First-principles data

Task: estimate the HSE06 result for C interstitial near the polar-face interfaces of SiO2 on 4H-SiC, model 3 (1.9 Å deep on the 4H-SiC side of interface 1, Si-face 4H-SiC(0001)/SiO2, 1 C + 2 Si bonds at q = +2, 4 Si bonds at q = -2) (remark: one site in one model; the defect moves or rebonds away from this site; its depth differs with its charge; this method missed its lab check).
Answer: trap energy ET − EV for the 0/-1 transition, with respect to the a-SiO2 valence band 4.54 eV, (0/-1) charge transition level below the CBM of amorphous SiO2 2.93 eV, Et − Ev (-1/-2), 4H-SiC 2.97 eV, -1/-2 transition level below the CBM of 4H-SiC 0.16 eV, trap energy ET − EV for the -1/-2 transition, with respect to the a-SiO2 valence band 5.44 eV and (-1/-2) charge transition level below the CBM of amorphous SiO2 2.03 eV

Task: estimate the HSE06 result for a Ge vacancy near the relaxed Si0.25Ge0.75(001)/SiO2 interface (6.1 angstroms inside the Si0.25Ge0.75 from interface 2, at a site with 3 Ge and 1 Si bonds) (remark: one site in one model; a nearby site is lower; a lower state of another sort isn't counted; this method missed its lab check).
Answer: trap energy ET − EV for the -2/-3 transition, with respect to the a-SiO2 valence band 5.17 eV and (-2/-3) charge transition level below the CBM of amorphous SiO2 2.30 eV